Formula	Space group	Case	Method	Remark	Result
triclinic Cd2Hg2Te3S	P1, triclinic	-2% uniaxial strain along [001]	PET-OMAD-S (machine-learned potential)	-	energy difference ΔE with respect to the unstrained lattice 0.750 meV atom⁻¹; tension-positive uniaxial stress -0.371 GPa
tetragonal V6MoFe	P4/mmm, tetragonal	-	HSE06	doubtful: it includes the strain energy of another functional's geometry	formation energy per atom 0.04 eV atom⁻¹
tetragonal Sr5Bi2OSe	P4/mmm, tetragonal	-	r2SCAN	-	incompressibility 41 GPa
tetragonal Fe2PtNi3	P4/mmm, tetragonal	-0.8% biaxial strain in the (001) plane	PET-OMat-S (machine-learned potential)	-	V/N 12.0 Å3/atom